Relaxed structures from a DFT study of the aqueous cleavage of the Si-O bond of Si-OH at a corner of the cage Si4O6, whose other corners bear H (a cluster model of SiO2) by water (helped by H3PO4); 3 further explicit waters

They can include metastable forms and fragments. Learned potentials proposed many of the starting structures.

The reactants' complex (15 H, 15 O, 1 P and 4 Si atoms, singlet), relaxed in B3LYP-D4 in a continuum of water:
35
pbc="F F F"
O -1.869 1.579 -3.567
Si -0.581 0.648 -3.109
O 0.616 1.724 -2.693
Si 0.249 2.903 -1.573
O -1.104 3.655 -2.167
Si -2.434 2.719 -2.499
O -2.738 1.882 -1.103
Si -1.523 0.982 -0.427
O -2.01 0.242 0.89
O -1.041 -0.028 -1.664
O -0.281 2.062 -0.254
O -1.103 -2.814 -1.422
O -0.485 -1.547 2.038
P 0.817 -1.786 1.329
O 1.188 -0.454 0.593
O 0.793 -2.959 0.299
O 1.983 -2.217 2.271
O 2.317 -0.739 4.335
O -0.301 -0.037 4.356
O 2.662 -0.293 -1.53
H -0.166 -0.331 -4.102
H 1.357 3.807 -1.302
H -3.576 3.473 -2.995
H 1.39 -0.399 4.457
H -1.205 -1.845 -1.532
H -1.951 -3.124 -1.066
H -1.441 -0.447 1.356
H 1.789 -0.469 -0.224
H 0.025 -2.931 -0.38
H 2.859 0.043 4.148
H 2.153 -1.613 3.088
H -0.821 -0.448 5.063
H -0.474 -0.585 3.555
H 2.63 -1.075 -2.104
H 2.273 0.424 -2.061

The products' complex (15 H, 15 O, 1 P and 4 Si atoms, singlet), relaxed in B3LYP-D4 in a continuum of water:
35
pbc="F F F"
O 1.791 2.651 -2.78
Si 0.327 2.115 -2.218
O 0.374 2.386 -0.585
Si 1.624 1.741 0.286
O 2.992 2.301 -0.467
Si 3.17 2.031 -2.095
O 3.02 0.389 -2.268
Si 1.673 -0.356 -1.676
O -0.066 -3.531 -0.959
O 0.399 0.46 -2.367
O 1.608 0.111 -0.074
O -2.747 1.382 -0.149
O -1.657 -1.601 3.048
P -1.02 -1.145 1.699
O -1.622 -1.9 0.563
O -1.131 0.407 1.562
O 0.526 -1.417 1.901
O -0.857 -0.423 5.208
O -2.248 -0.68 -1.833
O 1.691 -1.92 -1.91
H -0.819 2.71 -2.886
H 1.584 2.023 1.711
H 4.4 2.571 -2.652
H -0.666 -2.989 -0.389
H -2.015 -1.189 -1.022
H -3.674 1.38 0.138
H -2.687 0.699 -0.869
H 0.093 -0.568 5.35
H -1.821 0.792 0.896
H -1.332 -1.124 3.888
H -0.952 0.541 5.143
H 1.08 -0.977 1.211
H -1.386 -0.412 -2.2
H -0.633 -3.897 -1.655
H 0.981 -2.562 -1.549

An intermediate (15 H, 15 O, 1 P and 4 Si atoms, singlet), relaxed in B3LYP-D4 in a continuum of water:
35
pbc="F F F"
O -0.467 -2.817 -0.97
Si 0.998 -2.627 -1.734
O 2.04 -3.592 -0.878
Si 2.146 -3.225 0.747
O 0.603 -3.483 1.332
Si -0.567 -2.521 0.66
O -0.065 -0.966 0.862
Si 1.345 -0.374 0.103
O 2.31 0.801 0.796
O 1.452 -1.075 -1.45
O 2.383 -1.625 0.825
O 1.41 3.315 1.326
O 0.549 1.193 -3.097
P -0.405 1.284 -1.831
O -1.448 0.144 -2.086
O 0.424 0.991 -0.574
O -1.014 2.648 -1.752
O -1.066 3.281 0.761
O -1.852 0.972 1.674
O -3.348 -0.108 -0.365
H 0.941 -2.963 -3.151
H 3.136 -4.05 1.432
H -1.896 -2.769 1.205
H 3.02 0.434 1.345
H 1.598 3.5 2.259
H 1.762 2.403 1.154
H 1.114 0.395 -3.066
H -2.207 0.057 -1.407
H -1.156 0.298 1.484
H -0.06 3.329 1.022
H -1.082 3.123 -0.248
H -2.069 0.885 2.615
H -1.408 2.415 1.171
H -2.989 0.322 0.447
H -4.132 0.408 -0.61

An intermediate (15 H, 15 O, 1 P and 4 Si atoms, singlet), relaxed in B3LYP-D4 in a continuum of water:
35
pbc="F F F"
O -3.141 1.399 -2.401
Si -2.217 1.779 -1.085
O -0.635 1.503 -1.583
Si -0.268 -0.008 -2.211
O -1.367 -0.245 -3.418
Si -2.971 -0.165 -2.959
O -3.104 -1.123 -1.659
Si -2.136 -0.998 -0.186
O -2.837 -2.35 0.455
O -2.502 0.636 0.048
O -0.643 -1.06 -1.004
O 1.573 -2.101 0.351
O 2.309 0.321 0.285
P 1.618 1.442 1.123
O 2.677 2.109 2.053
O 1.278 2.584 0.078
O 0.445 0.979 1.913
O -1.264 -0.903 1.456
O 0.039 -2.974 2.525
O 4.897 2.887 0.979
H -2.405 3.146 -0.617
H 1.115 -0.098 -2.657
H -3.877 -0.461 -4.064
H -3.46 -2.777 -0.151
H 1.214 -2.449 1.196
H 0.771 -1.935 -0.189
H 2.033 -0.667 0.425
H 3.549 2.406 1.616
H 0.618 2.308 -0.606
H -0.868 -1.726 1.854
H -0.597 -0.155 1.587
H -0.342 -3.865 2.462
H 0.26 -2.854 3.463
H 5.497 2.141 0.818
H 4.74 3.272 0.101

An intermediate (15 H, 15 O, 1 P and 4 Si atoms, singlet), relaxed in B3LYP-D4 in a continuum of water:
35
pbc="F F F"
O -3.117 -2.227 -0.064
Si -2.304 -2.891 -1.365
O -0.877 -3.437 -0.685
Si 0.082 -2.256 -0.049
O -0.868 -1.499 1.107
Si -2.377 -0.923 0.63
O -2.057 0.146 -0.559
Si -0.99 -0.185 -1.84
O -1.165 0.423 -3.376
O -1.899 -1.658 -2.328
O 0.299 -1.127 -1.218
O -0.017 1.281 -1.449
O 1.638 2.31 3.015
P 1.224 1.257 1.948
O 0.522 0.121 2.797
O 2.405 0.769 1.179
O 0.119 1.911 1.054
O -0.183 3.232 4.588
O 2.812 -1.147 -2.44
O 2.526 1.168 -1.343
H -3.06 -3.973 -1.988
H 1.329 -2.756 0.516
H -3.117 -0.367 1.756
H -1.696 -0.149 -3.95
H -0.511 2.542 5.187
H -0.31 2.072 -1.927
H 0.902 2.662 3.632
H 0.002 -0.533 2.262
H 2.585 1.009 -0.333
H -0.965 3.519 4.089
H 0.055 1.644 0.067
H 2.845 -1.144 -3.409
H 1.877 -1.335 -2.207
H 2.781 0.294 -1.805
H 1.508 1.248 -1.493

An intermediate (15 H, 15 O, 1 P and 4 Si atoms, singlet), relaxed in B3LYP-D4 in a continuum of water:
35
pbc="F F F"
O 2.658 -0.319 2.161
Si 1.069 -0.155 1.737
O 0.555 -1.714 1.438
Si 1.403 -2.626 0.322
O 2.964 -2.596 0.874
Si 3.628 -1.073 1.03
O 3.33 -0.314 -0.371
Si 1.742 -0.103 -1.116
O 0.15 0.121 -2.047
O 1.043 0.602 0.274
O 1.367 -1.751 -1.06
O -0.436 2.557 -2.837
O -4.379 -0.252 -0.368
P -2.883 0.152 -0.037
O -2.669 0.061 1.508
O -2.817 1.677 -0.365
O -1.986 -0.727 -0.833
O -0.527 2.832 -0.089
O 2.391 0.789 -2.348
O -1.979 -2.208 2.484
H 0.264 0.518 2.747
H 0.864 -3.973 0.187
H 5.026 -1.119 1.444
H -0.048 1.04 -2.412
H 0.288 2.997 -3.309
H -0.432 2.943 -1.934
H -5.065 0.226 0.131
H -2.45 -0.867 1.887
H -1.925 2.146 -0.207
H -0.429 3.503 0.604
H 0.109 2.108 0.121
H 3.343 0.934 -2.247
H -0.679 -0.213 -1.583
H -1.058 -2.236 2.146
H -2.43 -2.96 2.069

An intermediate (15 H, 15 O, 1 P and 4 Si atoms, singlet), relaxed in B3LYP-D4 in a continuum of water:
35
pbc="F F F"
O -2.002 1.304 -2.914
Si -0.793 0.234 -2.55
O 0.546 1.18 -2.288
Si 0.454 2.4 -1.164
O -0.851 3.305 -1.637
Si -2.287 2.458 -1.741
O -2.42 1.639 -0.351
Si -1.237 0.529 0.327
O -2.251 0.289 1.613
O -1.158 -0.426 -1.083
O 0.03 1.667 0.247
O -0.753 -3.188 -1.119
O -0.084 -0.633 1.179
P 1.205 -1.414 1.008
O 2.008 -0.974 -0.249
O 0.893 -2.943 0.892
O 2.119 -1.244 2.229
O 1.482 0.303 4.045
O 0.963 2.545 2.709
O 1.716 -2.528 -2.265
H -0.589 -0.769 -3.587
H 1.683 3.176 -1.061
H -3.412 3.323 -2.081
H 0.684 -0.001 4.505
H -1.144 -2.287 -1.104
H -1.489 -3.818 -1.153
H -1.906 -0.332 2.271
H 1.901 -1.549 -1.095
H 0.228 -3.162 0.16
H 1.235 1.166 3.601
H 1.813 -0.586 3.022
H 0.625 2.265 1.829
H 0.27 3.113 3.078
H 1.699 -2.133 -3.151
H 0.822 -2.907 -2.121
